When RuNbInS5 in P1 is calculated with r²SCAN+rVV10, the volume is 19.7 Å³/atom.
When CoVAs in Pnma is calculated with r2SCAN, the largest atomic moment is 1.70 μB and the magnetisation is 0.00 T.
We ran r2SCAN on MoGaO2 in P2_1/m and found that its density is 6.92 g/cm³, its energy above competing phases is 128 meV/atom, its cohesive energy is 5.12 eV/atom and its states at Fermi level is 0.08 per eV per atom.
When CdNa4OF4 in P4/nmm is calculated with r2SCAN, the energy of formation is -2.62 eV/atom.
When Li6SbH2I in Fm-3m is calculated with r²SCAN+rVV10, the net moment is 0.00 μB/atom.
We ran r2SCAN on Ga5Ge3 in P-1 and found that its energy of formation is 0.05 eV/atom.
We ran r2SCAN on Fe4BaSb12 in Im-3 and found that its volume is 23.3 Å³/atom.
When VRhBi in F-43m is calculated with r²SCAN+rVV10, the bulk modulus is 129 GPa.
When WO3 in Fd-3m is calculated with r²SCAN+U, the net moment is 0.00 μB/atom.
We ran HSE06 on rutile nickelous fluoride and found that its mean altermagnetic splitting in HSE06 is 0.044 eV.
We ran r²SCAN+rVV10 on GaNi3As3 in P3m1 and found that its density is 7.15 g/cm³, its energy above competing phases is 141 meV/atom, its cohesive energy is 4.07 eV/atom and its states at Fermi level is 0.48 per eV per atom.
When lanthanum aluminium oxide (LaAlO3) in C2/c is calculated with r2SCAN, the density is 4.80 g/cm³, the energy above competing phases is 49 meV/atom and the cohesive energy is 6.78 eV/atom. Experimentally, LaAlO3 (rhombohedral perovskite, R-3c) has a density of 6.51 g/cm³.